DFT results

* low-density non-crystalline InGaZnO4 (mass density 4.75 g/cm³), Zn atom (bonded to 3 O; 3.08 Å from the defect) at an O vacancy (charge +2; the missing O was bonded to 3 In; nearest metals In at 2.4 Å, In at 2.6 Å, In at 2.9 Å, Zn at 3.1 Å and In at 4.0 Å): DFT-r2SCAN (remark: such values missed their lab check; a learned potential made the glass) ⁶⁷Zn quadrupole coupling constant (C_Q) 52.4 MHz, asymmetry ηQ of the quadrupole coupling tensor 0.21
* amorphous mixed oxide of indium, gallium and zinc in the atomic proportions 1:1:4, Zn atom (bonded to 4 O; 3.85 Å from the defect) at interstitial H (charge -1; as H on metal; nearest metals Ga at 1.6 Å, In at 2.2 Å, Zn at 2.5 Å, In at 3.4 Å and Ga at 3.5 Å): DFT-r2SCAN (remark: such values missed their lab check; a learned potential made the glass; usually not the lowest form at this charge; includes a lasting rearrangement of the glass; the sign means little, as η is near 1) ⁶⁷Zn quadrupole coupling constant (C_Q) -18.5 MHz, asymmetry ηQ of the quadrupole coupling tensor 0.94
* amorphous mixed oxide of indium, gallium and zinc in the atomic proportions 3:1:2, Zn atom (bonded to 4 O; 3.83 Å from the defect) at an O vacancy holding two H (charge 0; as two H on metals; the missing O was bonded to 1 In, 1 Ga and 2 Zn; nearest metals Zn at 1.9 Å, Ga at 1.9 Å, Zn at 2.2 Å, In at 2.8 Å and Ga at 3.4 Å): DFT-r2SCAN (remark: such values missed their lab check; a learned potential made the glass) ⁶⁷Zn quadrupole coupling constant (C_Q) 25.9 MHz, asymmetry ηQ of the quadrupole coupling tensor 0.75
* amorphous mixed oxide of indium, gallium and zinc in the atomic proportions 1:1:2, Zn atom (bonded to 4 O; 3.00 Å from the defect) at an O vacancy holding two H (charge 0; as two H on metals; the missing O was bonded to 1 In and 3 Zn; nearest metals Zn at 1.8 Å, In at 2.1 Å, Zn at 2.1 Å, Zn at 2.6 Å and Zn at 3.5 Å): HSE06 on r2SCAN geometries (remark: such values missed their lab check; a learned potential made the glass) ⁶⁷Zn quadrupole coupling constant (C_Q) 25.2 MHz
* amorphous In-Ga-Zn oxide (In:Ga:Zn = 5:1:6), Zn atom (bonded to 4 O; 3.61 Å from the defect) at an O vacancy (charge +2; the missing O was bonded to 2 In and 2 Zn; nearest metals In at 2.5 Å, Zn at 2.6 Å, Zn at 2.6 Å, Zn at 2.6 Å and In at 2.7 Å): HSE06 on r2SCAN geometries (remark: such values missed their lab check; a learned potential made the glass) ⁶⁷Zn quadrupole coupling constant (C_Q) -14.4 MHz
* amorphous mixed oxide of indium, gallium and zinc in the atomic proportions 1:3:6, Zn atom (bonded to 4 O; 2.70 Å from the defect) at interstitial H (charge +1; as a hydroxyl; nearest metals Zn at 2.5 Å, Zn at 2.7 Å, In at 2.7 Å, Zn at 2.7 Å and Ga at 2.8 Å): DFT-r2SCAN (remark: such values missed their lab check; a learned potential made the glass; includes a lasting rearrangement of the glass) ⁶⁷Zn quadrupole coupling constant (C_Q) -21.7 MHz, asymmetry ηQ of the quadrupole coupling tensor 0.51
* amorphous indium-zinc oxide (1:3 In:Zn), Zn atom (bonded to 4 O at 1.94 to 2.02 Å), defect-free, quenched sample 2: r2SCAN with semicore states (remark: such values missed their lab check; a learned potential made the glass) ⁶⁷Zn quadrupole coupling constant (C_Q) 14.9 MHz